Simulation summary

HSE predicts that the Sr$_8$Ag(001) surface (I4/mmm, tetragonal) (8.8 Å thick) (remark: doubtful: it includes the strain energy of another functional's geometry) has an E$_{surf}$ of 0.3 J/m^2. vdW-DF3-opt2 gives a (110) film of Ta8Zn (about 14 Å thick, with Nb for the outermost Ta) a density of states within about 0.2 eV of the Fermi energy of 0.940 states/eV per atom. r²SCAN predicts that Na2Cu3Ge4O12 (P-1) (remark: not the ground state) has a largest local magnetic moment (spin contribution) of 0.689 μB. GGA-PBEsol gives the Zr$_3$RhCo$_2$Ga$_3$(10$\bar{1}$0) surface (P$\bar{6}$2m, hexagonal) (12.0 Å thick) an E$_{surf}$ of 2.3 J/m^2.